First-principles data

With HSE06 on r²SCAN geometries, we obtain for a Zn atom (bonded to 5 O; 3.84 Å from the defect) at an O vacancy holding one H (charge +1; as H on metal; the missing O was bonded to 1 In, 1 Ga and 2 Zn; nearest metals Zn at 1.7 Å, Zn at 1.8 Å, Ga at 2.1 Å, In at 3.0 Å and Zn at 3.2 Å) in melt-quenched amorphous InGaZnO4 (quench rate 3 K/ps) (remark: such values missed their lab check; a learned potential made the glass; includes a lasting rearrangement of the glass) a ⁶⁷Zn quadrupolar coupling constant C_Q of 12.6 MHz.
With HSE06 on r²SCAN geometries, we obtain for a Zn atom (bonded to 3 O; to 4 O without the defect; 2.04 Å from the defect) at an O vacancy (charge 0; the missing O was bonded to 1 In and 3 Zn; nearest metals In at 1.9 Å, Zn at 2.0 Å, Zn at 2.5 Å, Zn at 2.6 Å and Zn at 3.3 Å) in amorphous In-Zn oxide (In:Zn = 1:2) (remark: such values missed their lab check; a learned potential made the glass; the structure isn't a minimum in HSE06; includes a lasting rearrangement of the glass) a ⁶⁷Zn quadrupolar coupling constant C_Q of -8.0 MHz.
Calculations on a Zn atom (bonded to 4 O; 3.73 Å from the defect) at an O vacancy holding one H (charge -1; as H on metal; the missing O was bonded to 4 Zn; nearest metals Zn at 1.7 Å, Zn at 2.1 Å, Zn at 2.2 Å, Zn at 2.7 Å and Ga at 3.1 Å) in amorphous gallium-zinc oxide (1:5 Ga:Zn) with LAK on r²SCAN geometries (remark: such values missed their lab check; a learned potential made the glass; it may ionize in a larger cell; metals trap two of the electrons, and in HSE06 such forms are almost never as stable as charge +1) yield a ⁶⁷Zn quadrupolar coupling constant C_Q of 32.8 MHz.
Calculations on a Zn atom (bonded to 5 O; 3.76 Å from the defect) at an O vacancy (charge +2; the missing O was bonded to 1 In and 3 Zn; nearest metals Zn at 1.9 Å, In at 2.6 Å, Zn at 2.7 Å, Zn at 2.7 Å and Zn at 3.1 Å) in amorphous indium-zinc oxide (1:3 In:Zn) with HSE06 on r²SCAN geometries (remark: such values missed their lab check; a learned potential made the glass) yield a ⁶⁷Zn quadrupolar coupling constant C_Q of 14.2 MHz.
Calculations on a Zn atom (bonded to 4 O; 3.92 Å from the defect) at an O vacancy holding one H (charge +1; as H on metal; the missing O was bonded to 1 In, 1 Ga and 1 Zn; nearest metals Ga at 1.6 Å, In at 2.1 Å, Zn at 2.4 Å, Zn at 3.2 Å and Zn at 3.3 Å) in amorphous oxide with a metal composition of In:Ga:Zn = 1:1:2 with HSE06 on r²SCAN geometries (remark: such values missed their lab check; a learned potential made the glass; the sign means little, as η is near 1) yield a ⁶⁷Zn quadrupolar coupling constant C_Q of -10.9 MHz.
Calculations on a Zn atom (bonded to 4 O; 3.91 Å from the defect) at an O vacancy holding one H (charge -1; as H on metal; the missing O was bonded to 2 In and 1 Ga; nearest metals Ga at 2.0 Å, In at 2.7 Å, In at 3.0 Å, In at 3.1 Å and In at 3.4 Å) in amorphous oxide with a metal composition of In:Ga:Zn = 10:1:1 with LAK on r²SCAN geometries (remark: such values missed their lab check; a learned potential made the glass; it may ionize in a larger cell; metals trap two of the electrons, and in HSE06 such forms are almost never as stable as charge +1; includes a lasting rearrangement of the glass) yield a ⁶⁷Zn quadrupolar coupling constant C_Q of 12.3 MHz.
With HSE06 on r²SCAN geometries, we obtain for a Zn atom (bonded to 4 O at 1.92 to 2.01 Å) in amorphous indium-zinc oxide (1:5 In:Zn) (defect-free, melt-quenched sample 2) (remark: such values missed their lab check; a learned potential made the glass) a ⁶⁷Zn quadrupolar coupling constant C_Q of -9.9 MHz.
With r2SCAN meta-GGA, we obtain for a Zn atom (bonded to 4 O; 3.40 Å from the defect) at an O vacancy (charge +2; the missing O was bonded to 1 Ga and 2 Zn; nearest metals Zn at 2.4 Å, Ga at 2.5 Å, Zn at 2.7 Å, Zn at 3.0 Å and Zn at 3.4 Å) in amorphous oxide with a metal composition of In:Ga:Zn = 5:1:3 (remark: such values missed their lab check; a learned potential made the glass; includes a lasting rearrangement of the glass) a ⁶⁷Zn quadrupolar coupling constant C_Q of -16.5 MHz and an EFG asymmetry parameter η of 0.88.
With HSE06 on r²SCAN geometries, we obtain for a Zn atom (bonded to 5 O; to 6 O without the defect; 3.47 Å from the defect) at an O vacancy holding one H (charge +1; as H on metal; the missing O was bonded to 2 In, 1 Ga and 1 Zn; nearest metals In at 1.8 Å, Zn at 2.2 Å, Ga at 2.2 Å, In at 2.5 Å and Zn at 3.4 Å) in amorphous oxide with a metal composition of In:Ga:Zn = 1:3:6 (remark: such values missed their lab check; a learned potential made the glass; includes a lasting rearrangement of the glass) a ⁶⁷Zn quadrupolar coupling constant C_Q of -22.6 MHz.
With r2SCAN meta-GGA, we obtain for a Zn atom (bonded to 4 O at 1.93 to 2.08 Å) in amorphous oxide with a metal composition of In:Ga:Zn = 2:1:2 (defect-free, melt-quenched sample 3) (remark: such values missed their lab check; a learned potential made the glass; the sign means little, as η is near 1) a ⁶⁷Zn quadrupolar coupling constant C_Q of -25.5 MHz and an EFG asymmetry parameter η of 0.90.
With r2SCAN meta-GGA, we obtain for a Zn atom (bonded to 3 O and 1 H; to 4 O without the defect; 1.75 Å from the defect) at an O vacancy holding two H (charge +2; as one H on metal and a hydroxyl; the missing O was bonded to 1 Ga and 2 Zn; nearest metals Ga at 1.8 Å, Zn at 1.9 Å, Zn at 2.9 Å, Ga at 3.3 Å and Zn at 3.4 Å) in amorphous In-Ga-Zn oxide (In:Ga:Zn = 1:1:4) (remark: such values missed their lab check; a learned potential made the glass) a ⁶⁷Zn quadrupolar coupling constant C_Q of -15.7 MHz and an EFG asymmetry parameter η of 0.36.
With LAK on r²SCAN geometries, we obtain for a Zn atom (bonded to 4 O; 3.05 Å from the defect) at interstitial H (charge -1; as H on metal; nearest metals Ga at 1.6 Å, Ga at 2.4 Å, Zn at 2.5 Å, Zn at 3.0 Å and In at 3.5 Å) in amorphous oxide with a metal composition of In:Ga:Zn = 2:2:1 (remark: such values missed their lab check; a learned potential made the glass; usually not the lowest form at this charge; includes a lasting rearrangement of the glass) a ⁶⁷Zn quadrupolar coupling constant C_Q of 13.6 MHz.
With r2SCAN meta-GGA, we obtain for a Zn atom (bonded to 4 O; 3.67 Å from the defect) at interstitial H (charge +1; as a hydroxyl; nearest metals Zn at 2.5 Å, Zn at 2.5 Å, Zn at 2.5 Å, Zn at 2.9 Å and Ga at 2.9 Å) in amorphous gallium-zinc oxide (1:2 Ga:Zn) (remark: such values missed their lab check; a learned potential made the glass) a ⁶⁷Zn quadrupolar coupling constant C_Q of -23.6 MHz and an EFG asymmetry parameter η of 0.22.
With HSE06 on r²SCAN geometries, we obtain for a Zn atom (bonded to 4 O; 3.25 Å from the defect) at an O vacancy holding one H (charge -1; as H on metal; the missing O was bonded to 2 In, 1 Ga and 1 Zn; nearest metals Ga at 1.9 Å, Zn at 1.9 Å, In at 2.1 Å, In at 2.3 Å and In at 3.7 Å) in amorphous oxide with a metal composition of In:Ga:Zn = 3:1:2 (remark: such values missed their lab check; a learned potential made the glass; metals trap two of the electrons, and in HSE06 such forms are almost never as stable as charge +1) a ⁶⁷Zn quadrupolar coupling constant C_Q of -20.8 MHz.
Calculations on a Zn atom (bonded to 4 O; 3.37 Å from the defect) at interstitial H (charge +1; as a hydroxyl; nearest metals Zn at 2.4 Å, In at 2.7 Å, In at 2.7 Å, Zn at 2.8 Å and In at 2.9 Å) in amorphous indium-zinc oxide (2:1 In:Zn) with LAK on r²SCAN geometries (remark: such values missed their lab check; a learned potential made the glass; includes a lasting rearrangement of the glass; the sign means little, as η is near 1) yield a ⁶⁷Zn quadrupolar coupling constant C_Q of 20.9 MHz.
Calculations on a Zn atom (bonded to 3 O and 1 H; to 4 O without the defect; 2.13 Å from the defect) at an O vacancy holding one H (charge -1; as H on metal; the missing O was bonded to 1 In, 1 Ga and 1 Zn; nearest metals Zn at 1.8 Å, In at 1.8 Å, In at 2.8 Å, In at 2.9 Å and Ga at 3.1 Å) in amorphous oxide with a metal composition of In:Ga:Zn = 4:2:3 with LAK on r²SCAN geometries (remark: such values missed their lab check; a learned potential made the glass; metals trap two of the electrons, and in HSE06 such forms are almost never as stable as charge +1) yield a ⁶⁷Zn quadrupolar coupling constant C_Q of -46.6 MHz.